Computed values

According to optPBE-vdW, the (110) surface of orthorhombic CaLaNiCu (#38) (4.3 Å slab) has a density of states N(E) averaged over approximately EF ± 0.2 eV of 1.026 states/eV per atom.
At the r²SCAN level, the (010) surface of monoclinic Ba2SrReO6 (#12) (11.9 Å slab) shows a density of states N(E) averaged over approximately EF ± 0.2 eV of 0.577 states/eV per atom.